{"compound": "W_Si in the vicinity of the Si₄O₅N₂/Si(001) interface", "system": "layer: amorphous Si₄O₅N₂, distance from interface 2: 1.4 Å, bonded atoms: 1 N + 3 O", "method": "HSE06", "remark": "one site in one model; its rebonding leaves an atom further out short of a bond; this method missed its lab check", "isotropic part of the 183W hyperfine tensor at the atom with the largest spin, charge state -1 [MHz]": -48.1}